First-principles data

titanium zirconium antimonide (TiZrSb) (I4mm) by DFT (PBEsol) -> formation energy -0.52 eV/atom
zirconium nickel arsenide (ZrNi2As2) (P-3m1) by vdW-DF-cx -> formation energy -0.58 eV/atom